formula; system; theory; remark; formation energy of the most stable site plus percolation barrier for migration, charge +1 [eV]
H_i in a melt-quenched a-InGaZnO4 model, dT/dt = -270 K/ps during the quench; sample #6 (168 atoms), Fermi level at the CBM, relative to ½H2; HSE06 (relaxed in HSE06); "a learned potential made the glass; the activation energy is too high, to judge by measurements"; 0.16